Computed values

DFT-r2SCAN predicts that hexagonal dipotassium diselenide (space group #187) (using the RbSe cell parameters) has a ⟨d_NN⟩ of 2.978 Å and a mean distance d_avg of the 6 nearest atoms from the K site of 3.517 Å. DFT-r2SCAN gives tetragonal Pb4ZnS3Se2 (space group #107) (using the Pb4CdS3Se2 cell parameters) a ⟨d_NN⟩ of 2.658 Å and a mean distance d_avg of the 6 nearest atoms from the Zn site of 2.807 Å. DFT-PBEsol gives tetragonal PdNiAgSn (space group #119) (using the PdNiCuSn cell parameters) a ⟨d_NN⟩ of 2.681 Å and a mean distance d_avg of the 12 nearest atoms from the Ag site of 2.705 Å. DFT-r2SCAN gives cubic BaSrMg (space group #216) (using the BaSrIn cell parameters) a ⟨d_NN⟩ of 3.588 Å and a mean distance d_avg of the 8 nearest atoms from the Mg site of 3.588 Å. DFT-r2SCAN predicts that chalcopyrite magnesium silicon arsenide (space group #122) (shear strain of +1.8% between the [001] and [100] directions) has a ⟨d_NN⟩ of 2.420 Å, a shortest bond length from As to its first coordination sphere of 2.353 Å and a maximum distance from As to its first-shell neighbors of 2.623 Å. DFT-r2SCAN gives orthorhombic lead(II) oxide (space group #44) (+1.6% (001) biaxial strain, out-of-plane dimension fixed) a ⟨d_NN⟩ of 2.278 Å and a shortest bond length from Pb to its first coordination sphere of 2.262 Å. DFT-r2SCAN gives orthorhombic YCuZn (space group #63) (using the YPdZn cell parameters) a ⟨d_NN⟩ of 2.751 Å and a mean distance d_avg of the 11 nearest atoms from the Cu site of 2.913 Å. r2SCAN+D3(BJ) predicts that trigonal TaSnSSe3 (space group #156) (shear strain of +4.5% between the [11-20] and [1-100] directions) has a ⟨d_NN⟩ of 2.587 Å, a shortest bond length from Se to its first coordination sphere of 2.609 Å and a maximum distance from Se to its first-shell neighbors of 2.681 Å. DFT-r2SCAN predicts that Hg3ZnSe2Te2 (space group Amm2) (on the lattice of Cd3ZnSe2Te2) has a ⟨d_NN⟩ of 2.632 Å and a mean distance d_avg of the 4 nearest atoms from the Hg site of 2.739 Å. DFT-HSE06 predicts that rhombohedral InGa6P7 (space group #160) (+2% (0001) biaxial strain, out-of-plane dimension fixed) has a ⟨d_NN⟩ of 2.392 Å, a shortest bond length from In to its first coordination sphere of 2.499 Å and a maximum distance from In to its first-shell neighbors of 2.565 Å. DFT-r2SCAN predicts that monoclinic Mg4GeTe3S2 (space group #8) (using the Mg4GeSe3S2 cell parameters) has a ⟨d_NN⟩ of 2.578 Å and a mean distance d_avg of the 6 nearest atoms from the Te site of 2.780 Å. DFT-r2SCAN gives B-Ta2O5 (space group C2/c) (-1.5% biaxial strain in the (001) plane, other dimensions held) a ⟨d_NN⟩ of 1.884 Å, a shortest bond length from O to its first coordination sphere of 1.835 Å and a maximum distance from O to its first-shell neighbors of 2.156 Å.